Calculated properties

WC predicts that AgRh<sub>3</sub>Ir<sub>2</sub> (P3m1, #156) (constrained to the Ir<sub>2</sub>Co<sub>3</sub>Ag lattice) has a density of states N(E) averaged over approximately E<sub>F</sub> ± 0.2 eV of 1.041 states/eV per atom.

DFT-r2SCAN gives Hf2SnC MAX phase (P63/mmc) a density of states N(E) averaged over approximately E<sub>F</sub> ± 0.2 eV of 0.353 states/eV per atom.

WC gives Pt<sub>3</sub>FeY<sub>2</sub>Si<sub>4</sub> (P-4m2, #115) a density of states N(E) averaged over approximately E<sub>F</sub> ± 0.2 eV of 0.417 states/eV per atom.

DFT-PBEsol gives PtPdRb<sub>2</sub>O<sub>4</sub> (Amm2, #38) ((100)-plane biaxial strain: +1.2%) a density of states N(E) averaged over approximately E<sub>F</sub> ± 0.2 eV of 0.787 states/eV per atom, a strain energy per atom of 0.705 meV/atom and a direction-averaged in-plane stress σ<sub>ip</sub> (positive for tension) of 0.659 GPa.

PBEsol+SOC predicts that ordered PuSe<sub>0.25</sub>S<sub>0.75</sub> (Pm-3m, #221) has a density of states N(E) averaged over approximately E<sub>F</sub> ± 0.2 eV of 3.011 states/eV per atom, a largest local spin magnetic moment μ<sub>spin</sub> of 4.751 Bohr magnetons and a max. abs. orbital moment on a single atom of 2.112 Bohr magnetons.

DFT-r2SCAN predicts that Mo2Co3Al (Cmmm) (at 2 GPa) has a density of states N(E) averaged over approximately E<sub>F</sub> ± 0.2 eV of 0.687 states/eV per atom.

vdW-DF-cx gives InMoOF<sub>2</sub> (P4/mmm, #123) a density of states N(E) averaged over approximately E<sub>F</sub> ± 0.2 eV of 0.556 states/eV per atom.

DFT (LDA) gives AlCoNO (Pmc2<sub>1</sub>, #26) (remark: not the ground state) a density of states N(E) averaged over approximately E<sub>F</sub> ± 0.2 eV of 0.880 states/eV per atom, a spin polarization near E<sub>F</sub> of -84.36 % and a largest local spin magnetic moment μ<sub>spin</sub> of 2.458 Bohr magnetons.

r2SCAN+rVV10 predicts that Fe<sub>2</sub>AsI (R3m, #160) (at 6 GPa) has a density of states N(E) averaged over approximately E<sub>F</sub> ± 0.2 eV of 0.552 states/eV per atom, a mean Fermi velocity ⟨v<sub>F</sub>⟩ of 3.131 10⁵ m/s, a spin polarization near E<sub>F</sub> of 3.58 % and a largest local spin magnetic moment μ<sub>spin</sub> of 2.518 Bohr magnetons.

DFT-PBEsol gives Al<sub>4</sub>CuScGe<sub>2</sub> (R-3m, #166) a density of states N(E) averaged over approximately E<sub>F</sub> ± 0.2 eV of 0.199 states/eV per atom, a modulus of rigidity (Hill average) of 56.31 GPa, a Hill-averaged Young's modulus of 139.7 GPa, a second-order elastic constant C<sub>11</sub> of 170.3 GPa, a second-order elastic constant C<sub>12</sub> of 64.03 GPa and a second-order elastic constant C<sub>13</sub> of 45.45 GPa.

DFT-PBEsol gives Ni<sub>5</sub>GeAs (P4/mmm, #123) a density of states N(E) averaged over approximately E<sub>F</sub> ± 0.2 eV of 0.597 states/eV per atom, a modulus of rigidity (Hill average) of 66.25 GPa, a Hill-averaged Young's modulus of 178.8 GPa, a second-order elastic constant C<sub>11</sub> of 277.4 GPa, a second-order elastic constant C<sub>12</sub> of 135.0 GPa and a second-order elastic constant C<sub>13</sub> of 179.2 GPa.

DFT-r2SCAN predicts that IrCo8 (I4/mmm) (at 12 GPa) has a density of states N(E) averaged over approximately E<sub>F</sub> ± 0.2 eV of 0.794 states/eV per atom, a spin polarization near E<sub>F</sub> of -69.26 % and a largest local spin magnetic moment μ<sub>spin</sub> of 1.965 Bohr magnetons.

HISS gives Al<sub>4</sub>CuCo<sub>3</sub> (P3m1, #156) (constrained to the Co<sub>3</sub>CuIn<sub>4</sub> lattice) (remark: doubtful: a control may not isolate what it is meant to, or may not be quite as described) a density of states N(E) averaged over approximately E<sub>F</sub> ± 0.2 eV of 0.367 states/eV per atom, a spin polarization near E<sub>F</sub> of -1.97 % and a largest local spin magnetic moment μ<sub>spin</sub> of 2.291 Bohr magnetons.

WC gives In<sub>3</sub>As<sub>2</sub>Sb (P-3m1, #164) a density of states N(E) averaged over approximately E<sub>F</sub> ± 0.2 eV of 0.489 states/eV per atom.

DFT-PBEsol gives L12 Co<sub>3</sub>Al (remark: doubtful) a density of states N(E) averaged over approximately E<sub>F</sub> ± 0.2 eV of 1.540 states/eV per atom, a spin polarization near E<sub>F</sub> of -85.11 % and a largest local spin magnetic moment μ<sub>spin</sub> of 1.349 Bohr magnetons.

DFT-PBEsol gives beta-Zr a density of states N(E) averaged over approximately E<sub>F</sub> ± 0.2 eV of 1.665 states/eV per atom and a mean Fermi velocity ⟨v<sub>F</sub>⟩ of 4.262 10⁵ m/s.

DFT-r2SCAN predicts that Al<sub>5</sub>Co<sub>2</sub>Ta (I4/mmm, #139) (at 3 GPa) has a density of states N(E) averaged over approximately E<sub>F</sub> ± 0.2 eV of 0.154 states/eV per atom.

HSE06+D3(BJ) gives PdPt<sub>2</sub>Se<sub>6</sub> (P-31m, #162) (+0.75% [11-20]/[1-100] shear strain) a density of states N(E) averaged over approximately E<sub>F</sub> ± 0.2 eV of 0.174 states/eV per atom, a strain energy per atom of 0.246 meV/atom and a shear component of the stress tensor of 0.547 GPa.

SCAN gives Ta<sub>2</sub>Se<sub>5</sub> (Cmmm, #65) a density of states N(E) averaged over approximately E<sub>F</sub> ± 0.2 eV of 0.573 states/eV per atom.

DFT-r2SCAN predicts that Mo<sub>2</sub>SnS<sub>4</sub>Te<sub>2</sub> (Cm, #8) has a density of states N(E) averaged over approximately E<sub>F</sub> ± 0.2 eV of 0.131 states/eV per atom.

r2SCAN+rVV10 predicts that Ge<sub>3</sub>S<sub>4</sub>Te<sub>2</sub> (P3m1, #156) ((0001)-plane biaxial strain: +1%) has a density of states N(E) averaged over approximately E<sub>F</sub> ± 0.2 eV of 0.502 states/eV per atom.

BEEF-vdW gives AgCa<sub>2</sub>Ge<sub>2</sub> (C2/m, #12) (constrained to the Ca<sub>2</sub>CuGe<sub>2</sub> lattice) a density of states N(E) averaged over approximately E<sub>F</sub> ± 0.2 eV of 0.313 states/eV per atom.

DFT-PBEsol gives In<sub>3</sub>ZnPt<sub>4</sub>Y<sub>2</sub> (P-4m2, #115) a density of states N(E) averaged over approximately E<sub>F</sub> ± 0.2 eV of 0.422 states/eV per atom.

WC gives ZnSnCd<sub>3</sub>Se<sub>5</sub> (R3m, #160) a density of states N(E) averaged over approximately E<sub>F</sub> ± 0.2 eV of 0.127 states/eV per atom.

rev-vdW-DF2 predicts that ordered Hf<sub>0.2</sub>Ti<sub>0.8</sub>N (Immm, #71) (ε = +1% along [010], all other strain components zero) has a density of states N(E) averaged over approximately E<sub>F</sub> ± 0.2 eV of 0.420 states/eV per atom.

DFT-PBEsol predicts that Cu<sub>4</sub>BeS<sub>5</sub> (R3m, #160) ((11-20)-plane biaxial strain: +0.5%) has a density of states N(E) averaged over approximately E<sub>F</sub> ± 0.2 eV of 0.626 states/eV per atom, a strain energy per atom of 0.281 meV/atom and a direction-averaged in-plane stress σ<sub>ip</sub> (positive for tension) of 0.661 GPa.

r2SCAN+D3(BJ) predicts that CdGaBiTe (R3m) has a density of states N(E) averaged over approximately E<sub>F</sub> ± 0.2 eV of 0.029 states/eV per atom.

DFT-r2SCAN predicts that Fe<sub>4</sub>MnV<sub>5</sub> (P4/mmm, #123) ((001)-plane biaxial strain: +3%) (remark: doubtful) has a density of states N(E) averaged over approximately E<sub>F</sub> ± 0.2 eV of 0.681 states/eV per atom, a spin polarization near E<sub>F</sub> of 28.90 % and a largest local spin magnetic moment μ<sub>spin</sub> of 2.737 Bohr magnetons.

DFT-r2SCAN gives ScCrW4 (Cm) (at 3 GPa) a density of states N(E) averaged over approximately E<sub>F</sub> ± 0.2 eV of 0.674 states/eV per atom.

rev-vdW-DF2 predicts that Fe<sub>2</sub>C (I4/mcm, #140) has a density of states N(E) averaged over approximately E<sub>F</sub> ± 0.2 eV of 0.922 states/eV per atom, a spin polarization near E<sub>F</sub> of -31.31 % and a largest local spin magnetic moment μ<sub>spin</sub> of 1.655 Bohr magnetons.

DFT-r2SCAN gives Pd3In (Pm-3m) (+1.2% biaxial strain in the (110) plane) a density of states N(E) averaged over approximately E<sub>F</sub> ± 0.2 eV of 0.759 states/eV per atom, a mean Fermi velocity ⟨v<sub>F</sub>⟩ of 3.687 10⁵ m/s, a strain energy per atom of 3.043 meV/atom and a direction-averaged in-plane stress σ<sub>ip</sub> (positive for tension) of 2.585 GPa.

DFT-r2SCAN predicts that ReSnS<sub>4</sub> (P2/m, #10) (constrained to the SnReSe<sub>4</sub> lattice) has a density of states N(E) averaged over approximately E<sub>F</sub> ± 0.2 eV of 0.365 states/eV per atom, a spin polarization near E<sub>F</sub> of 31.45 % and a largest local spin magnetic moment μ<sub>spin</sub> of 2.242 Bohr magnetons.